β-SiC, Sr dopant on a C site (SrC), defects of charge +4, ignoring scattering from mobile carriers | r2SCAN + T-matrix and Boltzmann transport (remark: this method missed its lab check on dopants that give free carriers; the defect's scattering is probably a little low; rough, as an atom is too loosely held to be harmonic) | lattice thermal conductivity at 300 K (1e17 defects/cm³) 498 W/(m K) | lattice thermal conductivity at 300 K (1e18 defects/cm³) 476 W/(m K) | lattice thermal conductivity at 300 K (1e19 defects/cm³) 379 W/(m K) | lattice thermal conductivity at 300 K (1e20 defects/cm³) 159 W/(m K)
cubic BAs (space group F-43m), interstitial Al, charge +1, no free-carrier scattering, 1e20 defects/cm³ | PBEsol (partly with r2SCAN force constants) + T-matrix and Boltzmann transport (remark: the same calculation in r2SCAN missed its lab check on dopants that give free carriers; rough, as its electronic state depends on the k-points; the force constants are rough) | lattice thermal conductivity at 300 K (free paths limited by boundaries to 20 nm) 15.4 W/(m K) | lattice thermal conductivity at 300 K (free paths limited by boundaries to 100 nm) 34.2 W/(m K) | lattice thermal conductivity at 300 K (free paths limited by boundaries to 1000 nm) 63.5 W/(m K)
ZnInGaO4 (space group R3m, #160), interstitial Fe (Fe_i), ordered cell, q = +3, 5 unpaired spins, no phonon-electron scattering, isotropic average | HSE06 (partly with r2SCAN force constants) + T-matrix and Boltzmann transport (remark: the same calculation in r2SCAN missed its lab check on dopants that give free carriers; the defect's scattering is probably a little low; leaves out scattering by the defect's spin or reorientation; the real, disordered material conducts heat much less well) | lattice thermal conductivity at 300 K (1e17 defects/cm³) 25.4 W/(m K) | lattice thermal conductivity at 300 K (1e18 defects/cm³) 25.1 W/(m K) | lattice thermal conductivity at 300 K (1e19 defects/cm³) 23.1 W/(m K) | lattice thermal conductivity at 300 K (1e20 defects/cm³) 16.4 W/(m K) | lattice thermal conductivity at 300 K (1e21 defects/cm³) 8.46 W/(m K)
diamond cubic Si (space group Fd-3m, #227), I at a substitutional site (ISi), charge state +1, free-carrier scattering neglected, defect concentration 1 × 10²⁰ cm⁻³ | PBEsol (partly with r2SCAN force constants) + T-matrix and Boltzmann transport (remark: the same calculation in r2SCAN missed its lab check on dopants that give free carriers; rough, as its electronic state depends on the k-points) | lattice thermal conductivity at 300 K (with only the defect's mass change) 62.7 W/(m K) | lattice thermal conductivity at 300 K (with only the defect's force-constant change) 61.2 W/(m K)
C (space group Fd-3m), O on C's site, charge +1, 1 unpaired electron, no free-carrier scattering, 1e20 defects/cm³ | PBEsol (partly with r2SCAN force constants) + T-matrix and Boltzmann transport (remark: the same calculation in r2SCAN missed its lab check on dopants that give free carriers; leaves out scattering by the defect's spin or reorientation; from a small supercell, whose images affect the defect strongly) | lattice thermal conductivity at 300 K (with only the defect's mass change) 1990 W/(m K) | lattice thermal conductivity at 300 K (with only the defect's force-constant change) 899 W/(m K)
monoclinic Ga2O3, interstitial Li (Li_i), 1 × 10²⁰ defects per cm³ in the +1 charge state, phonon-carrier scattering not included, axes chosen so that b < c < a | PBEsol (partly with r2SCAN force constants) + T-matrix and Boltzmann transport (remark: the same calculation in r2SCAN missed its lab check on dopants that give free carriers; the defect's scattering is probably a little low) | lattice thermal conductivity at 300 K (along a) 11.2 W/(m K) | lattice thermal conductivity at 300 K (along b) 18.4 W/(m K) | lattice thermal conductivity at 300 K (perpendicular to a and b) 14.7 W/(m K)
ZB GaAs, interstitial O (O_i), charge state -2, free-carrier scattering neglected, defect concentration 1 × 10²⁰ cm⁻³ | HSE06 (partly with r2SCAN force constants) + T-matrix and Boltzmann transport (remark: the same calculation in r2SCAN missed its lab check on dopants that give free carriers; the defect's scattering is probably a little low) | lattice thermal conductivity at 300 K (free paths limited by boundaries to 20 nm) 5.06 W/(m K) | lattice thermal conductivity at 300 K (free paths limited by boundaries to 100 nm) 9.29 W/(m K) | lattice thermal conductivity at 300 K (free paths limited by boundaries to 1000 nm) 16.0 W/(m K)
alpha-Al2O3 (space group R-3c, #167), interstitial C (C_i), q = +4, defect density 1×10²⁰ cm⁻³, without phonon-carrier scattering, orientational average | HSE06 (partly with r2SCAN force constants) + T-matrix and Boltzmann transport (remark: the same calculation in r2SCAN missed its lab check on dopants that give free carriers; the defect's scattering is probably a little low) | lattice thermal conductivity at 300 K (free paths limited by boundaries to 20 nm) 9.57 W/(m K) | lattice thermal conductivity at 300 K (free paths limited by boundaries to 100 nm) 15.1 W/(m K) | lattice thermal conductivity at 300 K (free paths limited by boundaries to 1000 nm) 22.7 W/(m K)
wurtzite AlN (space group P63mc), Cr on Al's site, charge +1, 2 unpaired electrons, no free-carrier scattering, 1e20 defects/cm³, averaged over directions | PBEsol (partly with r2SCAN force constants) + T-matrix and Boltzmann transport (remark: the same calculation in r2SCAN missed its lab check on dopants that give free carriers; leaves out scattering by the defect's spin or reorientation) | lattice thermal conductivity at 300 K (with only the defect's mass change) 221 W/(m K)